We ran r2SCAN on Sn substituting for In in Hf2CrIn (P4/mmm) (1 in 8) and found that its lattice parameter along the a axis is 3.332 Å, its unit-cell parameter c is 6.823 Å, its mean dopant–neighbour distance over the 14 closest atoms is 3.187 Å and its change in average atomic volume is -0.146 %.
When ScTi5Zn7 (R3m) is calculated with r2SCAN (remark: doubtful), the formation enthalpy is -0.25 eV/atom.
We ran LAK on Ti3Zr3Ge2Si (P-62m) and found that its density of electronic states g(E) within roughly 0.4 eV on either side of the Fermi level is 0.591 states/eV per atom.
We ran vdW-DF-cx on a 2D slab of WTaS3Se (Cm) (1-layer) (remark: doubtful) and found that its workfunction is 5.89 eV.
We ran LDA on Ti2CoGe2(100) (P4/mbm) (slab thickness = 12.1 Å) (remark: doubtful: it includes the strain energy of another functional's geometry) and found that its surface formation energy is 2.19 J m-2.
When Ir2TaTi(110) (P4/mmm) (slab thickness = 4.1 Å) is calculated with LDA, the density of electronic states g(E) within roughly 0.2 eV on either side of the Fermi level is 1.077 states/eV per atom.
When Ti2Zr2HfN5 (Immm) is calculated with PET-OMat-S (machine-learned potential), the lowest zone-center optical phonon frequency (negative if imaginary) is 118.8 1/cm.
When Ni4Te3SO4 (I4mm) is calculated with OFR2, the density of electronic states g(E) within roughly 0.4 eV on either side of the Fermi level is 0.611 states/eV per atom, the spin polarization near the Fermi level is 1.55 % and the max. atomic spin moment m_s is 1.107 μ_B.
We ran r²SCAN+D3(BJ)-ATM on Ti5GaSi2 (I4/mcm) and found that its density of electronic states g(E) within roughly 0.4 eV on either side of the Fermi level is 1.021 states/eV per atom.
We ran optB88-vdW on scheelite YLF(101) (slab thickness = 9.3 Å) (remark: doubtful: the cell's symmetry or starting geometry may have kept it from a lower structure) and found that its IP is 8.25 eV.
When SnFeMnTa(110) (F-43m) (slab thickness = 12.9 Å) is calculated with LDA (remark: doubtful: it includes the strain energy of another functional's geometry), the surface formation energy is 3.03 J m-2.
We ran AM05 on In2F3(010) (C2/m) (slab thickness = 8.6 Å) and found that its surface formation energy is 0.27 J m-2.